DFT results

Ti4IrCo (P4/mmm, #123), (110) surface, 8.5 Å thick layer; r²SCAN+rVV10; magnetic moment: 0.23 μB/atom
Fe2Ni3Al3 (Amm2, #38); r2SCAN; magnetic moment: 0.75 μB/atom
FePd3 (I4/mmm, #139); WC; magnetic moment: 1.01 μB/atom; vs experiment: FePd3 (phase not stated): saturation moment per atom = 1.09 μB (atomically ordered, extrapolated to 0 K and infinite field, magnetic induction)
NdSc3O8 (Cm); PBEsol; magnetic moment: 0.25 μB/atom
RhCoPt2 (R-3m, #166); LDA; magnetic moment: 0.54 μB/atom
MnPd2Ga, thin (100)-oriented layer, ~8 Å thick ({110} of the parent tetragonal lattice), outermost Ga replaced by In; r2SCAN; magnetic moment: 1.16 μB/atom
Ir2MnTe6, thin (010)-oriented layer, film thickness ~8 Å, plane indexed on the ordered lattice, Ru replacing the outermost Ir atoms; HSE06; magnetic moment: 0.37 μB/atom
K3ReH6 (Fm-3m, #225), (110) surface, 6.0 Å thick layer; optB88-vdW; magnetic moment: 0.20 μB/atom
Fe2Co2PtNi (P-3m1, #164), (11-20) surface, 8.1 Å thick layer; r2SCAN; magnetic moment: 1.85 μB/atom
YNpSb2 (P4/mmm, #123), (110) surface, 6.1 Å thick layer; WC; magnetic moment: 0.99 μB/atom
W4ReS9Te (Cm, #8); r²SCAN+D3(BJ); magnetic moment: 0.06 μB/atom
orthorhombic gadolinium manganite, (001) surface, 10.6 Å thick layer; HSE12 (remark: not the ground state); magnetic moment: 2.20 μB/atom
Ca2MnBr6 (C2/m), sheet, 1 layer; LDA+U; magnetic moment: 0.56 μB/atom
PrRuGe (P4/nmm, #129); PBEsol+SOC; magnetic moment: 0.74 μB/atom
hexagonal UPt3, (0001) surface, 7.4 Å thick layer; r2SCAN (remark: doubtful: the cell isn't fully relaxed); magnetic moment: 0.43 μB/atom
Fe2Ni10AsP (I4/mmm, #139); mBEEF; magnetic moment: 0.73 μB/atom
CrRh5 (P-62m, #189), (10-10) surface, 4.0 Å thick layer; r²SCAN+rVV10; magnetic moment: 0.28 μB/atom
MnAsSe (P21/c); HSE06; magnetic moment: 0.58 μB/atom
EuCuOSe (P4/nmm, #129); BEEF-vdW; magnetic moment: 1.54 μB/atom
Pt4Ni (I4/m, #87); BEEF-vdW; magnetic moment: 0.35 μB/atom
Mn3Pt2Ni5 (Pmmm, #47), (110) surface, 4.2 Å thick layer; HSE03; magnetic moment: 1.84 μB/atom
TiGaO3 (R3c); HSE06; magnetic moment: 0.20 μB/atom
Sr2Mn2SnO8 (C2/m), (110) surface, 5.2 Å film; HSE06; magnetic moment: 0.46 μB/atom
Ni3Cu (P4/mmm, #123), (110) surface, 3.5 Å thick layer; r²SCAN+rVV10; magnetic moment: 0.54 μB/atom
Co3PdNi2 (P3m1, #156); SOGGA; magnetic moment: 1.12 μB/atom
HfNi8 (I4/mmm, #139), (100) surface, 7.6 Å thick layer; r2SCAN; magnetic moment: 0.45 μB/atom
zinc blende manganese monoselenide; r2SCAN; magnetic moment: 2.50 μB/atom
Fe5Pt4Ni (Pmmm, #47), (110) surface, 8.6 Å thick layer; HSE06; magnetic moment: 1.88 μB/atom
K2RuBr6 (C2/m); BLYP; magnetic moment: 0.22 μB/atom
Ba2PtNi (R3m), (11-20) surface, 6.5 Å film; optPBE-vdW; magnetic moment: 0.09 μB/atom
GdCu2Si2 (I4/mmm), (100) surface, 4.0 Å film; TM; magnetic moment: 1.42 μB/atom
Cr2PdTe6 (P-31m, #162), two-dimensional crystal, 1L nanosheet; MS-B86bl; magnetic moment: 0.57 μB/atom